r²SCAN+U gives RbMn4P3O12 in Pnnm a shortest P–O distance of 1.52 angstrom, a shortest Mn–O distance of 2.03 angstrom and a shortest Rb–O distance of 2.87 angstrom.
r²SCAN gives Sr10Al2ClF25 in Fd-3m a shortest Al–F distance of 1.78 angstrom, a shortest Sr–F distance of 2.42 angstrom and a shortest Sr–Cl distance of 3.19 angstrom.
r²SCAN gives NiTa4Ge in I422 a shortest Ni–Ge distance of 2.50 angstrom and a shortest Ta–Ni distance of 2.66 angstrom.
r²SCAN+rVV10 predicts that Ga2NiTe4 in P1 has a shortest Ni–Te distance of 2.53 angstrom and a shortest Ga–Te distance of 2.63 angstrom.
r²SCAN gives SrGdCuSe2S in Cmcm a shortest Cu–S distance of 2.41 angstrom, a shortest Cu–Se distance of 2.45 angstrom, a shortest Gd–S distance of 2.77 angstrom and a shortest Sr–S distance of 3.03 angstrom.
r²SCAN predicts that La2Ni4Ge3P in P4mm has a shortest Ni–P distance of 2.29 angstrom, a shortest Ni–Ge distance of 2.35 angstrom, a shortest La–Ni distance of 3.11 angstrom and a shortest La–Ge distance of 3.20 angstrom.
r²SCAN+U predicts that Ni3TiSb2(PO4)6 in R3 has a shortest P–O distance of 1.48 angstrom, a shortest Ni–O distance of 1.90 angstrom, a shortest Ti–O distance of 1.90 angstrom and a shortest Sb–O distance of 2.04 angstrom.
r²SCAN gives RhCa3C4 in C2/m a minimum C–C interatomic distance of 1.29 angstrom, a shortest Rh–C distance of 2.00 angstrom, a shortest Ca–C distance of 2.51 angstrom and a shortest Ca–Rh distance of 2.76 angstrom.
r²SCAN predicts that PbMg(BO3)2 in R-3 has a shortest B–O distance of 1.38 angstrom, a shortest Mg–O distance of 2.10 angstrom and a shortest Pb–O distance of 2.19 angstrom.
r²SCAN predicts that EuLiAs2O7 in P1 has a shortest As–O distance of 1.65 angstrom, a shortest Li–O distance of 2.07 angstrom and a shortest Eu–O distance of 2.22 angstrom.
r²SCAN+rVV10 gives GdLi3I2Br4 in C2 a shortest Li–Br distance of 2.66 angstrom, a shortest Gd–Br distance of 2.84 angstrom and a shortest Li–I distance of 2.94 angstrom.
r²SCAN+rVV10 predicts that CrSe3 in P21/m has a minimum Se–Se interatomic distance of 2.31 angstrom and a shortest Cr–Se distance of 2.50 angstrom.
r²SCAN+U gives Cu3Mn4O12 in Im-3 a shortest Cu–O distance of 1.85 angstrom and a shortest Mn–O distance of 1.90 angstrom.
r²SCAN gives PtTi3C2 in P63/mmc a shortest Ti–C distance of 2.09 angstrom and a shortest Ti–Pt distance of 2.75 angstrom.
r²SCAN+rVV10 gives C15H14BrN2O3V in Pc a shortest C–Br distance of 1.90 angstrom.
r²SCAN predicts that PuPb2SrO6 in C2/m has a shortest Pu–O distance of 1.87 angstrom, a shortest Pb–O distance of 2.36 angstrom and a shortest Sr–O distance of 2.49 angstrom.
r²SCAN+U predicts that TbNi(SO4)(OH)3 in P212121 has a shortest H–O distance of 0.96 angstrom, a shortest S–O distance of 1.47 angstrom, a shortest Ni–O distance of 2.01 angstrom and a shortest Tb–O distance of 2.34 angstrom.
r²SCAN+U+rVV10 gives PaMnI6 in C2/m a shortest Mn–I distance of 2.90 angstrom and a shortest Pa–I distance of 2.99 angstrom.
r²SCAN gives Hg3GeS2F6 in C2/m a shortest Ge–F distance of 1.80 angstrom and a shortest Hg–S distance of 2.38 angstrom.
r²SCAN gives Ba3Ag3In8 in C2/m a shortest Ag–In distance of 2.86 angstrom and a shortest Ba–In distance of 3.50 angstrom.
r²SCAN predicts that Ga4Ir3La in P4/mmm has a shortest Ir–Ga distance of 2.54 angstrom and a shortest La–Ir distance of 3.23 angstrom.
r²SCAN predicts that MnTi5Sb2 in I4/mcm has a minimum Mn–Mn interatomic distance of 2.58 angstrom, a minimum Ti–Ti interatomic distance of 2.58 angstrom, a shortest Ti–Mn distance of 2.63 angstrom and a shortest Ti–Sb distance of 2.74 angstrom.
r²SCAN gives Ir2SrGeSi in I4mm a shortest Ir–Si distance of 2.37 angstrom, a shortest Ir–Ge distance of 2.48 angstrom and a shortest Sr–Ge distance of 3.24 angstrom.
r²SCAN predicts that GaPt2Hf2Sb in I-42d has a shortest Hf–Pt distance of 2.65 angstrom, a shortest Pt–Ga distance of 2.69 angstrom and a shortest Pt–Sb distance of 2.73 angstrom.